Simulation summary

Crystal & Space group & Functional & Remark & Result \\
\hline
InGaB$_{3}$Sb$_{5}$ & Cm & PET-MAD-S 1.6 (machine-learned potential) & - & Hill-averaged shear modulus G$_{H}$ 47.32 GPa; VRH Young's modulus 116.2 GPa; highest Gamma-point phonon wavenumber of the calculated cell 566.8 cm⁻¹; ν$_{H}$ 0.228; theoretical Vickers hardness (H$_{v}$, empirical model) 7.145 GPa; aggregate compressional wave velocity V$_{P}$ 4.710 km s⁻¹ \\
Zr$_{2}$AuAg intermetallic & I4/mmm & EAM (force field) & - & Hill-averaged shear modulus G$_{H}$ 26.11 GPa; VRH Young's modulus 73.22 GPa; single-crystal elastic constant C11 143.4 GPa; single-crystal elastic constant C12 122.6 GPa; single-crystal elastic constant C13 115.2 GPa; single-crystal elastic constant C33 133.5 GPa \\
vanadium nickel platinum silicide V$_{2}$NiPt$_{3}$Si$_{6}$ & Fmm2 & PET-OMat-S (machine-learned potential) & - & Hill-averaged shear modulus G$_{H}$ 37.77 GPa; VRH Young's modulus 104.9 GPa; highest Gamma-point phonon wavenumber of the calculated cell 373.4 cm⁻¹; ΔE$_{mix}$ vs. P$\bar{4}$m2 VNi$_{2}$Si$_{3}$ and P$\bar{4}$m2 VPt$_{2}$Si$_{3}$ 5.095 meV/atom; ν$_{H}$ 0.388; aggregate compressional wave velocity V$_{P}$ 5.056 km s⁻¹ \\
manganese zinc carbide Mn$_{2}$ZnC & R$\bar{3}$m & PET-OMat-S (machine-learned potential) & - & Hill-averaged shear modulus G$_{H}$ 69.94 GPa; VRH Young's modulus 181.8 GPa; single-crystal elastic constant C11 265.7 GPa; single-crystal elastic constant C12 91.12 GPa; single-crystal elastic constant C13 103.1 GPa; single-crystal elastic constant C33 236.0 GPa \\
Y$_{2}$MnSe$_{3}$S & R$\bar{3}$m & PET-OMat-S (machine-learned potential) & - & Hill-averaged shear modulus G$_{H}$ 18.53 GPa; VRH Young's modulus 49.98 GPa; highest Gamma-point phonon wavenumber of the calculated cell 270.5 cm⁻¹; ΔE$_{mix}$ vs. Fd$\bar{3}$m Y$_{2}$MnS$_{4}$ and Fd$\bar{3}$m Y$_{2}$MnSe$_{4}$ 3.189 meV/atom; ν$_{H}$ 0.349; aggregate compressional wave velocity V$_{P}$ 4.246 km s⁻¹ \\
IrPtCo$_{6}$Ni$_{2}$ intermetallic & Pm & PET-OMat-S (machine-learned potential) & - & Hill-averaged shear modulus G$_{H}$ 105.0 GPa; VRH Young's modulus 270.1 GPa; highest Gamma-point phonon wavenumber of the calculated cell 265.6 cm⁻¹; ΔE$_{mix}$ vs. R3m IrCo$_{3}$Ni and R3m PtCo$_{3}$Ni 8.235 meV/atom; ν$_{H}$ 0.286; aggregate compressional wave velocity V$_{P}$ 5.430 km s⁻¹ \\
ordered Mg$_{0.375}$Cd$_{0.125}$Zn$_{0.5}$O & C2 & GGA-PBEsol & - & Hill-averaged shear modulus G$_{H}$ 31.21 GPa; VRH Young's modulus 86.03 GPa; ν$_{H}$ 0.378 \\
CaLa2Ag6 & P6/mmm & PET-OMat-S (machine-learned potential) & - & Hill-averaged shear modulus G$_{H}$ 13.53 GPa; VRH Young's modulus 37.00 GPa; single-crystal elastic constant C11 87.40 GPa; single-crystal elastic constant C12 59.67 GPa; single-crystal elastic constant C13 38.14 GPa; single-crystal elastic constant C33 39.14 GPa \\
FePd$_{2}$Au intermetallic & P4/mmm & PET-OMat-S (machine-learned potential) & - & Hill-averaged shear modulus G$_{H}$ 44.14 GPa; VRH Young's modulus 119.9 GPa; single-crystal elastic constant C11 200.6 GPa; single-crystal elastic constant C12 90.42 GPa; single-crystal elastic constant C13 127.9 GPa; single-crystal elastic constant C33 181.3 GPa \\
ordered Cs$_{0.5}$Rb$_{0.5}$Ag$_{3}$Te$_{1.5}$S$_{0.5}$ & Cm & MACE-MPA-0 (machine-learned potential) & - & Hill-averaged shear modulus G$_{H}$ 6.16 GPa; VRH Young's modulus 15.68 GPa; ΔE$_{mix}$ vs. C2/m CsRbAg$_{6}$Te$_{4}$ and C2/m CsRbAg$_{6}$S$_{4}$ 0.015 meV/atom; ν$_{H}$ 0.272; aggregate compressional wave velocity V$_{P}$ 2.039 km s⁻¹; polycrystalline transverse sound velocity 1.141 km s⁻¹ \\
niobium tin selenide Nb$_{4}$SnSe$_{8}$ & F$\bar{4}$3m & PET-OMAD-S (machine-learned potential) & - & Hill-averaged shear modulus G$_{H}$ 18.57 GPa; VRH Young's modulus 50.71 GPa; single-crystal elastic constant C11 86.50 GPa; single-crystal elastic constant C12 50.81 GPa; single-crystal elastic constant C44 19.07 GPa; ν$_{H}$ 0.365 \\
rubidium strontium tin sulfide Rb$_{2}$SrSn$_{2}$S$_{4}$ & C2/m & PET-OMAD-S (machine-learned potential) & - & Hill-averaged shear modulus G$_{H}$ 10.59 GPa; VRH Young's modulus 27.57 GPa; highest Gamma-point phonon wavenumber of the calculated cell 292.3 cm⁻¹; ν$_{H}$ 0.301; aggregate compressional wave velocity V$_{P}$ 3.088 km s⁻¹; polycrystalline transverse sound velocity 1.646 km s⁻¹ \\
normal spinel Mg$_{2}$SnO$_{4}$ & Fd$\bar{3}$m & HSE & - & Hill-averaged shear modulus G$_{H}$ 75.37 GPa; VRH Young's modulus 195.4 GPa; single-crystal elastic constant C11 218.9 GPa; single-crystal elastic constant C12 130.4 GPa; single-crystal elastic constant C44 107.7 GPa; ν$_{H}$ 0.296 \\
Rh$_{8}$Co intermetallic & I4/mmm & MACE-MPA-0 (machine-learned potential) & not the ground state & Hill-averaged shear modulus G$_{H}$ 143.1 GPa; VRH Young's modulus 366.3 GPa; single-crystal elastic constant C11 489.4 GPa; single-crystal elastic constant C12 132.1 GPa; single-crystal elastic constant C13 210.3 GPa; single-crystal elastic constant C33 414.5 GPa \\
HgZn3Se4 & P3m1 & Stillinger-Weber (force field) & - & Hill-averaged shear modulus G$_{H}$ 25.21 GPa; VRH Young's modulus 66.55 GPa; single-crystal elastic constant C11 104.3 GPa; single-crystal elastic constant C12 47.43 GPa; single-crystal elastic constant C13 40.06 GPa; single-crystal elastic constant C33 92.72 GPa \\
K4Cu2SbBi & Amm2 & PET-OMAD-S (machine-learned potential) & - & Hill-averaged shear modulus G$_{H}$ 9.10 GPa; VRH Young's modulus 23.25 GPa; ν$_{H}$ 0.278; aggregate compressional wave velocity V$_{P}$ 2.731 km s⁻¹; polycrystalline transverse sound velocity 1.514 km s⁻¹; θ$_{D}$^el 157.9 K \\
Sr2IrO3 & Immm & SevenNet-0 (machine-learned potential) & - & Hill-averaged shear modulus G$_{H}$ 40.54 GPa; VRH Young's modulus 106.8 GPa; ν$_{H}$ 0.318; aggregate compressional wave velocity V$_{P}$ 4.533 km s⁻¹; polycrystalline transverse sound velocity 2.343 km s⁻¹; θ$_{D}$^el 312.7 K \\
Mg$_{6}$SSe$_{5}$ & C2/m & GAM & - & Hill-averaged shear modulus G$_{H}$ 36.27 GPa; VRH Young's modulus 89.20 GPa; ν$_{H}$ 0.230; aggregate compressional wave velocity V$_{P}$ 5.222 km s⁻¹; polycrystalline transverse sound velocity 3.093 km s⁻¹ \\
Mg2Hg2Se3S & Pm & PET-OMAD-S (machine-learned potential) & - & Hill-averaged shear modulus G$_{H}$ 13.31 GPa; VRH Young's modulus 36.61 GPa; highest Gamma-point phonon wavenumber of the calculated cell 328.5 cm⁻¹; ΔE$_{mix}$ vs. Pmn21 MgHgSe$_{2}$ and Pmn21 MgHgS$_{2}$ 15.31 meV/atom; ν$_{H}$ 0.375; aggregate compressional wave velocity V$_{P}$ 3.442 km s⁻¹ \\
Y$_{6}$C$_{2}$NTe$_{3}$ & C2/m & PET-OMAD-S (machine-learned potential) & - & Hill-averaged shear modulus G$_{H}$ 60.41 GPa; VRH Young's modulus 149.8 GPa; ν$_{H}$ 0.240; aggregate compressional wave velocity V$_{P}$ 5.313 km s⁻¹; polycrystalline transverse sound velocity 3.109 km s⁻¹; θ$_{D}$^el 371.2 K \\
Ti$_{5}$Ga$_{11}$ intermetallic & P4mm & MACE-MPA-0 (machine-learned potential) & - & Hill-averaged shear modulus G$_{H}$ 55.82 GPa; VRH Young's modulus 142.5 GPa; single-crystal elastic constant C11 173.9 GPa; single-crystal elastic constant C12 84.86 GPa; single-crystal elastic constant C13 68.45 GPa; single-crystal elastic constant C33 166.5 GPa \\
CaYPt$_{2}$ intermetallic & Amm2 & PET-OMAD-S (machine-learned potential) & - & Hill-averaged shear modulus G$_{H}$ 33.28 GPa; VRH Young's modulus 88.39 GPa; ν$_{H}$ 0.328; aggregate compressional wave velocity V$_{P}$ 3.612 km s⁻¹; polycrystalline transverse sound velocity 1.828 km s⁻¹; θ$_{D}$^el 218.9 K \\
magnesium gallium hafnium oxide MgGa$_{2}$HfO$_{6}$ & R3 & MACE-MPA-0 (machine-learned potential) & - & Hill-averaged shear modulus G$_{H}$ 70.35 GPa; VRH Young's modulus 183.9 GPa; single-crystal elastic constant C11 285.8 GPa; single-crystal elastic constant C12 133.7 GPa; single-crystal elastic constant C13 89.34 GPa; single-crystal elastic constant C33 244.5 GPa \\
potassium silver hafnium sulfide KAgHfS$_{3}$ & Cmcm & PET-OMat-S (machine-learned potential) & - & Hill-averaged shear modulus G$_{H}$ 14.73 GPa; VRH Young's modulus 38.36 GPa; highest Gamma-point phonon wavenumber of the calculated cell 312.2 cm⁻¹; ν$_{H}$ 0.302; aggregate compressional wave velocity V$_{P}$ 3.223 km s⁻¹; polycrystalline transverse sound velocity 1.716 km s⁻¹ \\